According to r²SCAN + spin-orbit coupling, Cs2Rb2BeAs2 (cesium rubidium beryllium arsenide) (R-3m) has a hole-band spin splitting of 0.00 meV, a spin-splitting parameter α of the valence band of 0.00 eV Å, a SOC-induced conduction-band spin splitting of 0.00 meV and a linear spin-splitting coefficient of the conduction band of 0.00 eV Å.

At the DFT (r2SCAN) level, ThPuP2 (thorium plutonium phosphide) (R-3m) shows a C_abs/V of a small sphere in water (400–700 nm) of 14 μm²/μm³ and a C_abs/V of a small sphere in water (700–1350 nm) of 9.1 μm²/μm³.

According to r²SCAN shifted to the HSE06 gap, KCa(CO3)F (P-6m2) has a static refractive index n(0) of 1.54, a clamped-ion dielectric permittivity ε(∞) of 2.36, a n(589 nm) of 1.55, a Δn (long-wavelength limit) of 0.105, a birefringence (λ = 589 nm) of 0.111 and a reciprocal dispersive power of 72.

At the GW (G0W0 from r²SCAN) level, ZnP4 (P41212) shows a calculated Eg (direct) of 1.55 eV, a renormalisation factor Z at the valence-band maximum of 0.76, a Z(CBM) of 0.78, a bandgap calculated with spin–orbit coupling (SOC) of 1.52 eV and a calculated lowest direct bandgap including spin-orbit interaction of 1.55 eV.

According to DFT (r2SCAN), Ba2Pt3AgSi4 (barium platinum silver silicide) (P-4m2) has a per-atom electron population of the occupied Ba(5p) states of 6.0, a barium 5p band centre (filled states only, Fermi level at zero) of -12.87 eV, a per-atom electron population of the occupied Pt(5d) states of 9.0, a platinum 5d band centre (filled states only, Fermi level at zero) of -3.73 eV, a per-atom electron population of the occupied Ag(4d) states of 9.7 and a silver 4d band centre (filled states only, Fermi level at zero) of -5.48 eV.

At the DFT (r2SCAN) level, the La-Mg-Ir compound La3MgIr2 (Ibam) shows a C_abs/V of a small sphere in water (400–700 nm) of 19 μm²/μm³ and a C_abs/V of a small sphere in water (700–1350 nm) of 5.7 μm²/μm³.

According to DFT (r2SCAN), SrCu9Si2 (strontium copper silicide) (I41/amd) has an ε′(633 nm) of -8.5 and an imaginary relative permittivity (2nk) at 633 nm of 11.

According to DFT (r2SCAN), LaPd4CuSb2 (lanthanum palladium copper antimonide) (R-3m) has a ρλ product along the least favorable axis of 56.0 ×10⁻¹⁶ Ω m².

At the r²SCAN+rVV10 level, C26H24CuN6O6 (P-1) shows a per-atom electron population of the occupied C(2p) states of 2.6, a normalized first moment of the occupied C 2p projected density of states about the VBM of -5.66 eV, a per-atom electron population of the occupied O(2p) states of 4.7 and a normalized first moment of the occupied O 2p projected density of states about the VBM of -3.79 eV.

According to DFT (r2SCAN), Mg5PdIn4 (P4/mmm) has a C_abs/V of a small sphere in water (400–700 nm) of 8.1 μm²/μm³ and a C_abs/V of a small sphere in water (700–1350 nm) of 1.6 μm²/μm³.

According to DFT (r2SCAN), CuAsF6 (Fm-3m) has a bulk modulus B of 57 GPa.

According to DFT (r2SCAN), ordered Ta0.5Nb0.5 (P21/m) has a wavelength at the reflectance minimum of 560 nm and a reflectance at the local minimum of the reflection spectrum of 45 %.

According to DFT (r2SCAN), LaMn6As4 (lanthanum manganese arsenide) (P-6m2) has a per-atom electron population of the occupied La(5d) states of 2.4, a per-atom electron population of the occupied La(4f) states of 0.2, a lanthanum 4f band centre (filled states only, Fermi level at zero) of -2.05 eV, a per-atom electron population of the occupied Mn(3d) states of 5.6, a manganese 3d band centre (filled states only, Fermi level at zero) of -3.24 eV and a per-atom electron population of the occupied As(4s) states of 1.6.

According to DFT (r2SCAN), Ca3Be6(B3O10)(BO3)2F (P63/m) has an average volume of calcium atoms by Bader partitioning of 11.5 Å³, an average volume of beryllium atoms by Bader partitioning of 1.4 Å³, an average volume of boron atoms by Bader partitioning of 1.3 Å³, an average volume of oxygen atoms by Bader partitioning of 13.0 Å³ and an average volume of fluorine atoms by Bader partitioning of 12.1 Å³.

According to DFT (r2SCAN), K3CdPu2O9 (potassium cadmium plutonium oxide) (P-3m1) has a total spin moment M_spin with spin–orbit coupling (SOC) of 0.90 μB per formula unit.

At the DFT (r2SCAN) level, Ag3SbO4 (P4122) shows a mh* (ab plane) of 2.8 m_0 and a hole effective mass along the c axis of 4.0 m_0.